Computed values

layered lithium cobalt oxide [R-3m, #166] / DFT (r2SCAN) / net magnetic moment: 0.00 μB/atom
LaGeAsO6 [P312, #149] / DFT (r2SCAN) / net magnetic moment: 0.00 μB/atom
Li5AlF8 [Pmc2_1, #26] / DFT (r2SCAN) / net magnetic moment: 0.00 μB/atom
In4Hf9N6 [P-3m1, #164] / DFT (r2SCAN) / net magnetic moment: 0.00 μB/atom
Ba7Ca8ZnO16 [Pm, #6] / r²SCAN0 / net magnetic moment: 0.00 μB/atom
La4SeSI4 [R-3m, #166] / r²SCAN+D4 / net magnetic moment: 0.00 μB/atom
Rb2ZrTe3 [P2_1/c, #14] / DFT (r2SCAN) / net magnetic moment: 0.00 μB/atom
Zn16GaGe8Si8As31 [P1, #1] / r²SCANh / net magnetic moment: 0.00 μB/atom
Al2(B3O7)(OH) [Pnma] / DFT (r2SCAN) / net magnetic moment: 0.00 μB/atom
SrLa3MgCoO8 [Amm2] / r²SCAN+U / net magnetic moment: 0.29 μB/atom
MgAl2Te4 [P-3m1] / DFT (r2SCAN) / net magnetic moment: 0.00 μB/atom
Zn3As2Se6 [I-43m] / r²SCAN+rVV10 / net magnetic moment: 0.00 μB/atom
BiMnSbS4 [P2_1, #4] / r²SCAN+rVV10 / net magnetic moment: 0.00 μB/atom
Sr3Ru8O16 [P-1] / DFT (r2SCAN) (remark: the magnetic order is undecided) / net magnetic moment: 0.07 μB/atom
BaPbF6 [R-3] / DFT (r2SCAN) / net magnetic moment: 0.00 μB/atom
GdZn3N16H32SeCl7 [Pm, #6] / r²SCAN+rVV10 (remark: the magnetic order is undecided) / net magnetic moment: 0.12 μB/atom